Relaxed structures from a DFT study of Au on Ga's site at the Ga core of the 30° Shockley partial in GaAs (F-43m)

They can include metastable forms and reference structures, such as a clean host or a free molecule. Learned potentials proposed many of the starting structures, and made any amorphous part.

The defect in the dipole's cell (As288AuGa287), relaxed in r2SCAN:
576
Lattice="21.4436 -19.6645 0.9696 20.3312 19.6645 -0.8532 0 0 16.0337" pbc="T T T"
As 12.497 9.412 -0.381
Ga 28.723 10.222 -0.28
As 17.197 6.129 -0.193
As 24.151 6.118 -0.154
Ga 19.519 6.937 -0.157
Ga 26.457 6.934 -0.201
As 19.493 9.39 -0.17
As 26.427 9.385 -0.205
Ga 14.836 10.207 -0.245
Ga 21.809 10.203 -0.158
As 14.871 12.666 -0.238
Ga 24.217 3.666 -0.101
As 21.811 12.658 -0.121
Ga 17.201 13.48 -0.136
Ga 24.12 13.476 -0.147
As 24.144 15.93 -0.07
Ga 15.214 0.412 0.048
As 17.28 15.935 -0.033
Ga 19.602 16.774 -0.019
As 12.969 -0.458 0.14
Ga 26.852 -2.861 0.215
As 31.599 -3.517 0.255
Ga 12.989 -2.92 0.289
Ga 31.628 -6 0.427
Ga 10.732 -6.309 0.476
As 10.76 -3.899 0.48
As 8.394 -7.009 0.602
Ga 6.105 -2.901 0.725
Au 34.005 -2.825 0.852
As 6.142 -0.426 0.864
Ga 3.905 0.444 0.973
As 41.224 -0.427 1.114
Ga 38.93 0.404 1.182
As 4.223 2.887 1.21
Ga 6.584 3.693 1.268
As 6.643 6.152 1.365
As 34.104 -0.372 1.464
Ga 34.485 3.743 1.54
Ga 8.988 6.946 1.545
As 34.526 6.186 1.555
Ga 11.339 10.298 1.584
As 11.427 2.81 1.678
As 32.181 3.016 1.701
As 13.69 6.133 1.709
Ga 29.906 6.995 1.682
As 29.891 9.434 1.702
As 9.585 -0.623 1.766
Ga 13.743 3.676 1.79
As 27.621 6.132 1.795
Ga 16.02 6.943 1.796
As 16.007 9.4 1.772
As 22.965 9.385 1.842
Ga 18.333 10.209 1.833
Ga 25.273 10.2 1.807
As 25.267 12.651 1.839
As 18.433 2.853 1.902
As 25.38 2.852 1.907
Ga 20.746 3.666 1.913
Ga 27.677 3.676 1.854
As 20.682 6.119 1.856
Ga 22.994 6.932 1.851
As 18.351 12.664 1.872
Ga 20.669 13.486 1.895
As 23.216 -0.424 2.038
As 30.031 -0.389 1.957
Ga 25.516 0.399 2
As 20.722 15.942 1.985
Ga 23.035 16.774 1.964
As 16.276 -0.418 2.108
Ga 11.767 0.396 2.074
Ga 18.575 0.404 2.062
As 18.73 -16.795 2.23
Ga 21.041 -15.96 2.188
As 21.041 -3.69 2.182
Ga 16.409 -2.871 2.214
Ga 23.353 -2.875 2.18
Ga 30.401 -2.802 2.243
As 21.107 -13.505 2.26
Ga 16.498 -12.675 2.326
Ga 23.427 -12.684 2.264
As 16.503 -10.225 2.343
As 23.452 -10.228 2.287
Ga 18.811 -9.411 2.294
Ga 25.778 -9.411 2.323
As 18.789 -6.958 2.273
As 25.774 -6.954 2.291
Ga 21.101 -6.143 2.251
Ga 28.102 -6.123 2.35
As 14.117 -3.708 2.308
As 28.064 -3.668 2.254
Ga 14.157 -6.162 2.356
Ga 9.559 -3.011 2.412
Ga 32.131 0.69 2.442
As 30.46 -10.237 2.464
Ga 11.877 -9.446 2.476
As 11.863 -7.002 2.501
As 32.804 -6.875 2.479
Ga 7.237 -6.202 2.62
Ga 35.147 -6.073 2.682
As 7.254 -3.757 2.675
Ga 7.497 0.417 2.749
As 35.334 -3.587 2.833
Ga 37.66 -2.861 2.982
As 2.837 -0.425 2.983
Ga 0.554 0.421 3.048
As 37.799 -0.409 3.186
Ga 35.51 0.403 3.318
As 7.797 2.831 3.26
As 35.622 2.883 3.503
Ga 10.171 3.594 3.603
As 10.167 6.082 3.583
Ga 33.378 6.987 3.58
As 12.495 9.428 3.621
Ga 31.074 3.859 3.717
As 31.046 6.272 3.695
Ga 12.494 6.947 3.681
Ga 14.824 10.248 3.745
Ga 28.738 10.222 3.726
As 14.926 2.853 3.837
As 28.836 2.863 3.849
As 17.192 6.123 3.815
Ga 26.465 6.946 3.804
As 19.495 9.389 3.839
As 26.434 9.397 3.801
Ga 21.812 10.207 3.85
As 14.847 12.727 3.759
As 21.917 2.849 3.927
Ga 17.253 3.668 3.886
Ga 24.219 3.667 3.905
As 24.16 6.121 3.853
Ga 19.515 6.934 3.852
As 21.824 12.664 3.886
Ga 17.192 13.492 3.875
Ga 24.136 13.486 3.861
As 24.188 15.946 3.938
Ga 22.06 0.398 4.034
Ga 28.899 0.381 3.982
As 17.29 15.943 4.017
Ga 19.603 16.778 4.019
As 19.766 -0.423 4.055
As 26.617 -0.423 4.05
Ga 15.056 0.408 4.082
As 22.186 -16.782 4.186
Ga 24.515 -15.95 4.191
As 17.577 -3.694 4.214
As 24.536 -3.693 4.204
Ga 19.879 -2.874 4.177
Ga 26.857 -2.867 4.228
As 12.732 -0.437 4.197
Ga 17.588 -15.959 4.256
As 17.644 -13.502 4.314
As 24.588 -13.495 4.27
Ga 19.954 -12.683 4.273
Ga 26.92 -12.679 4.328
As 19.969 -10.227 4.296
As 26.957 -10.217 4.341
Ga 22.285 -9.411 4.287
As 15.329 -6.968 4.344
As 22.269 -6.957 4.264
Ga 17.632 -6.146 4.279
Ga 24.591 -6.145 4.281
As 31.687 -3.557 4.342
Ga 12.941 -2.887 4.3
As 13.051 -10.242 4.449
Ga 15.35 -9.416 4.359
Ga 29.292 -9.393 4.442
As 29.311 -6.919 4.382
Ga 10.674 -6.145 4.493
Ga 31.645 -6.039 4.462
As 10.639 -3.665 4.504
As 8.386 -6.994 4.61
Ga 6.175 -2.902 4.728
Ga 34.067 -2.805 4.819
As 6.419 -0.437 4.821
Ga 4.093 0.418 4.946
Ga 32.233 0.672 4.91
As 41.167 -0.422 5.147
Ga 38.883 0.426 5.23
As 4.25 2.875 5.209
As 34.361 -0.406 5.331
Ga 6.597 3.68 5.262
As 6.649 6.142 5.361
Ga 34.509 3.763 5.525
Ga 8.989 6.937 5.548
As 34.535 6.2 5.567
Ga 11.331 10.268 5.602
As 11.384 2.787 5.709
As 32.222 2.997 5.667
As 13.675 6.12 5.717
Ga 29.9 7.008 5.726
As 29.889 9.444 5.725
Ga 13.722 3.654 5.804
Ga 27.667 3.683 5.834
As 27.615 6.139 5.805
Ga 16.007 6.943 5.794
As 15.996 9.408 5.762
As 22.964 9.383 5.849
Ga 18.328 10.205 5.837
Ga 25.272 10.195 5.817
As 18.439 2.851 5.905
As 25.372 2.853 5.917
Ga 20.749 3.666 5.919
As 20.684 6.118 5.861
Ga 22.996 6.931 5.855
As 25.262 12.645 5.853
As 18.349 12.661 5.874
Ga 20.671 13.483 5.897
As 30.222 -0.348 5.954
Ga 18.592 0.402 6.031
Ga 25.477 0.399 6.042
As 20.74 15.939 5.996
Ga 23.05 16.78 5.966
As 16.301 -0.425 6.054
As 23.188 -0.426 6.067
As 18.724 -16.779 6.248
Ga 21.039 -15.953 6.203
As 21.041 -3.69 6.196
Ga 16.41 -2.877 6.205
Ga 23.353 -2.876 6.189
As 21.106 -13.498 6.27
Ga 16.506 -12.666 6.335
Ga 23.426 -12.675 6.274
As 23.455 -10.22 6.295
Ga 18.814 -9.406 6.306
Ga 25.782 -9.404 6.334
As 18.789 -6.955 6.287
As 25.782 -6.946 6.3
Ga 14.162 -6.166 6.35
Ga 21.101 -6.142 6.263
As 14.119 -3.713 6.285
As 28.087 -3.656 6.262
Ga 30.419 -2.781 6.275
Ga 11.624 0.385 6.27
As 16.506 -10.218 6.357
As 11.867 -7.006 6.444
Ga 28.112 -6.117 6.36
As 30.454 -10.251 6.473
Ga 11.877 -9.448 6.453
As 32.795 -6.92 6.513
Ga 7.232 -6.215 6.64
Ga 9.526 -3.01 6.63
Ga 35.135 -6.136 6.746
As 7.228 -3.774 6.722
As 35.187 -3.678 6.863
As 2.878 -0.417 6.925
Ga 37.538 -2.873 6.973
Ga 0.589 0.421 7.009
Ga 7.35 0.434 6.952
As 37.711 -0.415 7.221
As 9.516 -0.616 7.259
As 7.757 2.854 7.289
Ga 35.414 0.444 7.38
As 35.601 2.902 7.515
Ga 10.147 3.606 7.626
As 10.155 6.085 7.595
Ga 33.37 6.993 7.591
As 12.495 9.409 7.634
Ga 31.079 3.735 7.701
As 31.066 6.186 7.696
Ga 12.489 6.936 7.694
Ga 28.724 10.223 7.741
As 14.946 2.851 7.841
As 28.809 2.885 7.846
As 17.197 6.127 7.811
Ga 26.456 6.936 7.816
As 19.493 9.388 7.843
As 26.427 9.387 7.812
Ga 14.831 10.214 7.761
As 14.859 12.675 7.78
Ga 28.99 0.439 7.919
As 21.91 2.847 7.938
Ga 17.261 3.677 7.884
Ga 24.214 3.667 7.915
As 24.151 6.119 7.863
Ga 19.518 6.936 7.856
Ga 21.809 10.202 7.857
As 21.813 12.657 7.895
Ga 17.192 13.483 7.878
Ga 24.121 13.475 7.871
As 26.692 -0.411 8.027
As 17.255 15.938 7.986
As 24.147 15.929 7.955
Ga 19.586 16.775 8.01
As 19.719 -0.42 8.073
Ga 15.214 0.412 8.063
Ga 22.019 0.395 8.052
As 22.196 -16.784 8.189
Ga 24.523 -15.955 8.191
As 17.558 -3.69 8.223
As 24.543 -3.687 8.209
Ga 19.862 -2.871 8.184
Ga 26.865 -2.86 8.229
As 12.969 -0.459 8.156
Ga 17.58 -15.959 8.273
As 17.64 -13.502 8.327
As 24.59 -13.5 8.271
Ga 19.951 -12.684 8.285
Ga 26.923 -12.694 8.33
As 19.971 -10.229 8.305
As 26.954 -10.23 8.349
Ga 22.286 -9.411 8.297
As 22.273 -6.956 8.272
Ga 17.619 -6.143 8.289
Ga 24.594 -6.141 8.288
Ga 12.989 -2.921 8.305
Ga 15.338 -9.416 8.37
As 15.313 -6.964 8.356
As 29.297 -6.934 8.396
As 31.645 -3.583 8.38
As 13.029 -10.223 8.46
Ga 29.286 -9.408 8.452
Ga 10.733 -6.31 8.495
Ga 31.627 -6.065 8.483
As 10.761 -3.9 8.498
As 8.395 -7.008 8.62
Ga 6.107 -2.902 8.746
Ga 33.998 -2.813 8.874
As 6.142 -0.427 8.883
Ga 3.903 0.441 8.995
As 41.223 -0.427 9.13
Ga 38.931 0.405 9.202
As 4.219 2.883 9.23
As 34.168 -0.379 9.336
Ga 6.58 3.686 9.286
As 6.636 6.143 9.383
Ga 34.487 3.737 9.556
As 34.526 6.18 9.575
Ga 8.981 6.929 9.564
Ga 11.329 10.251 9.614
As 11.426 2.807 9.694
As 32.187 2.987 9.71
As 13.689 6.127 9.723
Ga 29.906 6.995 9.705
As 29.891 9.434 9.723
As 9.585 -0.624 9.785
Ga 13.742 3.672 9.805
As 27.619 6.135 9.812
Ga 16.022 6.929 9.801
As 16.011 9.379 9.768
Ga 18.331 10.204 9.845
Ga 25.272 10.199 9.824
As 18.43 2.854 9.916
As 25.376 2.853 9.923
Ga 20.743 3.666 9.929
Ga 27.672 3.679 9.868
As 20.679 6.119 9.871
Ga 22.992 6.932 9.867
As 22.964 9.384 9.858
As 18.35 12.66 9.88
As 25.267 12.65 9.856
Ga 20.667 13.482 9.908
As 30.04 -0.408 9.971
Ga 25.508 0.401 10.016
As 20.71 15.938 10.006
Ga 23.027 16.773 9.985
As 16.275 -0.418 10.124
As 23.209 -0.424 10.053
Ga 11.767 0.394 10.09
Ga 18.573 0.405 10.078
Ga 21.039 -15.963 10.209
As 21.035 -3.691 10.194
Ga 16.409 -2.871 10.23
Ga 23.344 -2.875 10.187
As 18.727 -16.796 10.251
As 21.105 -13.508 10.278
Ga 16.497 -12.677 10.346
Ga 23.425 -12.688 10.281
As 23.449 -10.232 10.304
Ga 18.81 -9.412 10.311
Ga 25.773 -9.417 10.341
As 18.788 -6.959 10.29
As 25.766 -6.961 10.309
Ga 21.099 -6.144 10.266
As 14.117 -3.708 10.325
As 28.046 -3.681 10.277
Ga 30.369 -2.824 10.307
As 16.502 -10.227 10.362
Ga 14.158 -6.163 10.374
Ga 28.091 -6.137 10.373
Ga 9.562 -3.012 10.43
Ga 32.17 0.645 10.413
As 30.449 -10.26 10.486
Ga 11.878 -9.448 10.498
As 11.864 -7.004 10.521
As 32.792 -6.939 10.523
Ga 7.237 -6.202 10.639
Ga 35.136 -6.163 10.744
As 7.258 -3.758 10.694
Ga 7.496 0.413 10.768
As 35.184 -3.708 10.868
Ga 37.54 -2.907 10.972
As 2.829 -0.427 11.003
Ga 0.54 0.413 11.071
As 37.785 -0.454 11.188
Ga 35.499 0.335 11.317
As 7.795 2.826 11.278
As 35.608 2.83 11.512
Ga 10.169 3.585 11.621
As 10.162 6.069 11.602
Ga 33.379 6.972 11.601
As 12.494 9.396 11.645
Ga 31.079 3.834 11.723
As 31.049 6.251 11.711
Ga 12.491 6.925 11.702
Ga 28.736 10.222 11.745
As 17.19 6.12 11.83
Ga 26.462 6.946 11.821
As 26.432 9.397 11.819
Ga 14.838 10.177 11.758
As 14.875 12.623 11.757
As 21.914 2.849 11.944
As 14.925 2.852 11.854
As 28.831 2.861 11.859
Ga 17.253 3.667 11.902
Ga 24.216 3.667 11.922
As 24.158 6.121 11.87
Ga 19.513 6.933 11.868
As 19.493 9.388 11.853
Ga 21.81 10.205 11.865
As 21.823 12.662 11.9
Ga 17.189 13.471 11.888
Ga 24.135 13.484 11.877
Ga 28.896 0.383 11.987
As 17.224 15.925 12.008
As 24.188 15.943 11.952
Ga 19.556 16.766 12.026
As 19.762 -0.422 12.072
As 26.613 -0.425 12.059
Ga 15.056 0.408 12.099
Ga 22.057 0.398 12.05
As 22.178 -16.79 12.207
Ga 24.508 -15.957 12.21
As 17.576 -3.696 12.231
As 24.508 -3.699 12.213
Ga 19.877 -2.874 12.193
Ga 26.817 -2.87 12.232
As 12.732 -0.438 12.214
Ga 17.569 -15.983 12.276
As 17.635 -13.521 12.332
As 24.581 -13.503 12.289
Ga 19.944 -12.694 12.291
Ga 26.913 -12.688 12.346
As 19.962 -10.237 12.313
Ga 22.278 -9.418 12.304
As 22.26 -6.964 12.28
Ga 24.579 -6.151 12.296
Ga 17.631 -6.148 12.296
Ga 12.943 -2.887 12.318
As 26.947 -10.228 12.359
Ga 15.349 -9.421 12.378
As 15.328 -6.971 12.362
As 29.292 -6.939 12.403
As 31.634 -3.593 12.387
As 13.051 -10.254 12.47
Ga 29.281 -9.41 12.461
Ga 10.674 -6.145 12.511
Ga 31.625 -6.074 12.488
As 10.641 -3.665 12.522
As 8.386 -6.995 12.628
Ga 6.174 -2.902 12.744
As 6.416 -0.438 12.839
Ga 34.013 -2.897 12.904
Ga 32.245 0.619 12.898
Ga 4.089 0.414 12.963
As 41.141 -0.434 13.166
As 4.248 2.871 13.226
As 34.357 -0.482 13.345
Ga 38.842 0.389 13.254
Ga 6.595 3.675 13.279
As 6.645 6.136 13.379
Ga 34.502 3.714 13.541
As 34.534 6.164 13.586
Ga 8.984 6.927 13.566
Ga 11.322 10.247 13.62
As 11.384 2.785 13.727
As 32.216 2.951 13.674
As 13.677 6.113 13.74
Ga 29.901 7.001 13.738
As 29.89 9.438 13.74
Ga 13.723 3.65 13.825
Ga 27.666 3.682 13.847
As 27.614 6.137 13.82
Ga 16.012 6.93 13.82
As 16.002 9.387 13.792
Ga 25.27 10.194 13.834
As 30.209 -0.359 13.948
As 18.437 2.853 13.925
As 25.371 2.851 13.933
Ga 20.748 3.666 13.937
As 20.682 6.118 13.879
Ga 22.994 6.931 13.873
As 22.962 9.383 13.866
Ga 18.329 10.2 13.854
As 25.26 12.644 13.87
As 18.352 12.656 13.889
Ga 20.67 13.48 13.913
As 20.73 15.936 13.994
Ga 23.042 16.779 13.972
As 16.301 -0.425 14.072
As 23.188 -0.427 14.083
Ga 18.592 0.404 14.051
Ga 25.478 0.397 14.055
Ga 21.02 -15.968 14.222
As 21.035 -3.693 14.213
Ga 16.411 -2.877 14.224
Ga 23.345 -2.877 14.207
As 18.703 -16.809 14.268
As 21.095 -13.512 14.288
Ga 23.416 -12.684 14.292
As 23.445 -10.229 14.312
Ga 18.809 -9.414 14.323
As 18.785 -6.961 14.305
As 25.765 -6.956 14.316
Ga 21.097 -6.146 14.28
As 14.12 -3.714 14.303
As 28.016 -3.67 14.259
Ga 30.321 -2.796 14.276
Ga 11.625 0.384 14.288
Ga 16.499 -12.682 14.351
As 16.501 -10.23 14.374
Ga 25.771 -9.413 14.351
Ga 14.162 -6.167 14.367
Ga 28.091 -6.127 14.375
As 30.446 -10.265 14.491
Ga 11.877 -9.451 14.469
As 11.866 -7.008 14.46
As 32.79 -6.95 14.527
Ga 9.526 -3.01 14.646
Ga 7.23 -6.215 14.656
Ga 35.158 -6.249 14.715
As 7.228 -3.775 14.738
As 35.162 -3.841 14.89
As 2.871 -0.418 14.94
Ga 37.49 -2.934 15.009
Ga 0.579 0.416 15.022
Ga 7.351 0.435 14.968
As 9.517 -0.616 15.274
As 37.681 -0.463 15.259
As 7.759 2.855 15.306
Ga 35.37 0.345 15.44
As 35.574 2.839 15.549
Ga 10.149 3.606 15.644
As 10.156 6.086 15.613
Ga 33.371 6.984 15.601
Ga 31.079 3.724 15.707
As 31.067 6.177 15.706
Ga 12.49 6.938 15.713
Ga 28.995 0.441 15.926
As 14.948 2.851 15.861
As 28.807 2.884 15.859
Ga 17.261 3.679 15.908
As 26.695 -0.412 16.04
As 21.912 2.846 15.955
As 19.721 -0.421 16.091
Ga 22.023 0.394 16.07
As 22.193 -16.788 16.202
Ga 24.521 -15.956 16.206
As 17.56 -3.691 16.242
As 24.533 -3.689 16.229
Ga 19.864 -2.872 16.204
Ga 17.555 -15.989 16.292
As 17.627 -13.524 16.343
As 24.588 -13.501 16.287
Ga 19.941 -12.697 16.302
Ga 26.923 -12.692 16.347
As 19.964 -10.238 16.322
Ga 22.281 -9.417 16.315
As 22.269 -6.961 16.29
Ga 17.619 -6.145 16.306
Ga 24.589 -6.144 16.307
As 26.955 -10.226 16.364
Ga 15.337 -9.418 16.385
As 15.313 -6.966 16.373
As 29.301 -6.92 16.403
As 13.029 -10.229 16.474
Ga 29.288 -9.397 16.465
